First-principles data

La2CrO5 (Pnma, no. 62) was studied in r2SCAN+U, where its average volume per atom equals 15 Å³ per atom.

Within r2SCAN meta-GGA, MnPd7 (Fm-3m, no. 225) is found to have a 3d-projected electron count per Mn site in the occupied bands of 5.4, a barycentre of the filled part of the Mn 3d band referenced to the Fermi energy of -3.03 eV, a 4d-projected electron count per Pd site in the occupied bands of 9.3 and a barycentre of the filled part of the Pd 4d band referenced to the Fermi energy of -2.65 eV.

Within HSE06 hybrid DFT, W2O2Te3Se4Cl8 (Cc, no. 9) is found to have a calculated direct band gap of 1.34 eV.

Within HSE06 hybrid DFT, Ir2NiSi (I4/mcm, no. 140) is found to have a highest Ni on-site moment magnitude within atom-centered spheres of 0.77 μ_B and a highest Ir on-site moment magnitude within atom-centered spheres of 0.14 μ_B.

Sn-119 Mossbauer data on Mn2Pd8Sn (C2/m, no. 12) was studied in r2SCAN meta-GGA, where its Sn isomer shift δ (vs. CaSnO3 or SnO2) equals 1.49 mm/s, its quadrupole splitting ΔEQ of Sn equals 0.48 mm/s, its Vzz at the Sn nucleus equals -5.56 ×10²¹ V/m² and its Sn quadrupolar asymmetry parameter ηQ equals 0.45.

Within r2SCAN meta-GGA, Ba2MgPd4Sn3 (P-4m2, no. 115) is found to have a 400–700 nm absorption cross section per volume of a sphere in water in the small-particle limit of 32 μm²/μm³ and a 700–1350 nm absorption cross section per volume of a sphere in water in the small-particle limit of 6.7 μm²/μm³.

Mg3Ag2Ga3 (Cmcm) was studied in r2SCAN meta-GGA, where its hyperbolic spectral bandwidth Δ(ħω) equals 0.00 eV and its avg. Im ε_inter for λ from 800 to 2500 nm equals 56.

Within r2SCAN meta-GGA, YFe2Al2C (P4/mmm) is found to have a 4d-projected electron count per Y site in the occupied bands of 2.3, a barycentre of the filled part of the Y 4d band referenced to the Fermi energy of -2.40 eV, a 3d-projected electron count per Fe site in the occupied bands of 6.8, a barycentre of the filled part of the Fe 3d band referenced to the Fermi energy of -2.74 eV, a 3p-projected electron count per Al site in the occupied bands of 2.2 and a barycentre of the filled part of the Al 3p band referenced to the Fermi energy of -3.18 eV.

LaMg2InSi (I4mm, no. 107) was studied in r2SCAN meta-GGA, where its μ0M equals 0.030 T and its spin polarization at EF equals -4 %.

Within r2SCAN meta-GGA, BaUON2 (P4/mmm) is found to have a U–N nearest-neighbor distance of 2.13 Å, a U–O nearest-neighbor distance of 2.23 Å and a Ba–O nearest-neighbor distance of 3.01 Å.

Within r2SCAN+rVV10, C20H12B2Br2 (P2_1/c, no. 14) is found to have a Bader partial charge averaged over C sites of -0.17 e, a Bader partial charge averaged over H sites of 0.05 e, a Bader partial charge averaged over B sites of 1.98 e and a Bader partial charge averaged over Br sites of -0.64 e.

Zr6Ru7Ga16 (Fm-3m, no. 225) was studied in r2SCAN meta-GGA, where its ε2 at 0.5 eV excluding the intraband (Drude) term equals 110, its ε2 at 0.75 eV excluding the intraband (Drude) term equals 78, its ε2 at 1 eV excluding the intraband (Drude) term equals 43, its ε2 at 1.25 eV excluding the intraband (Drude) term equals 35, its ε2 at 1.5 eV excluding the intraband (Drude) term equals 25 and its ε2 at 2 eV excluding the intraband (Drude) term equals 19.

Within r2SCAN meta-GGA, TaRuRhIn (F-43m, no. 216) is found to have a net magnetic moment μ of 0.2 Bohr magnetons per atom.

RbCd2ScBr8 (C2/m, no. 12) was studied in r2SCAN+rVV10, where its average volume per atom equals 33 Å³ per atom.

CuAg2Au8 (C2/m, no. 12) was studied in r2SCAN meta-GGA, where its D(EF) equals 0.28 per eV per atom.

RbDyCdBr6 (P-31c, no. 163) was studied in r2SCAN+rVV10 shifted to the HSE06 gap (remark: 4f levels left out), where its photon energy at which the direct absorption coefficient reaches 1 μm⁻¹ equals 4.72 eV, its calculated E_onset − Eg equals 0.05 eV, its photon energy at which the direct absorption coefficient reaches 10 μm⁻¹ equals 5.07 eV, its coefficient of direct absorption for 589 nm light equals 0.00 per μm and its ideal solar cell efficiency for a 0.5 μm thick absorber with direct absorption only equals 0.0 %.

Within r2SCAN+rVV10, RbKRuCl6 (P312, no. 149) is found to have a Bader partial charge averaged over Rb sites of 0.89 e, a Bader partial charge averaged over K sites of 0.86 e, a Bader partial charge averaged over Ru sites of 1.46 e and a Bader partial charge averaged over Cl sites of -0.54 e.

Within r2SCAN meta-GGA, HfPdAuZn (F-43m, no. 216) is found to have a wavelength at the reflectance minimum of 520 nm and a R at the reflectance dip of 29 %.

C8H11ClCoN3O5P (C2/m) was studied in r2SCAN+rVV10, where its Vzz at the Co nucleus equals -15.2 ×10²¹ V/m², its Co quadrupolar asymmetry parameter ηQ equals 0.30, its magnitude of e²qQ/h at the Co site equals 154 MHz, its maximum cobalt nuclear quadrupole resonance (NQR) frequency equals 32.8 MHz, its Vzz at the P nucleus equals 2.69 ×10²¹ V/m² and its P quadrupolar asymmetry parameter ηQ equals 0.04.

Within r2SCAN+SOC, Li2Pb9(P4O13)2(P2O7)2 (P-1, no. 2) is found to have a spin splitting of the valence band of 0.00 meV, a valence-band spin-splitting coefficient α of 0.00 eV Å, a conduction-band spin splitting of 0.00 meV and a spin-splitting coefficient αCB of 0.00 eV Å.

Eu3Mg5Si5 (Pnma) was studied in r2SCAN meta-GGA, where its first-neighbor distance r(Si–Si) equals 2.38 Å, its Mg–Si nearest-neighbor distance equals 2.66 Å and its Eu–Si nearest-neighbor distance equals 3.10 Å.

Within r2SCAN+rVV10, Mg(ClO3)2·2H2O (P2_1/c, no. 14) is found to have a Bader partial charge averaged over Mg sites of 1.78 e, a Bader partial charge averaged over H sites of 0.64 e, a Bader partial charge averaged over Cl sites of 2.21 e and a Bader partial charge averaged over O sites of -1.09 e.

MnRuAs (P-62m) was studied in r2SCAN meta-GGA, where its bulk modulus K equals 172 GPa.

SrRu2BP (I4mm) was studied in r2SCAN meta-GGA, where its D(EF) equals 0.22 per eV per atom.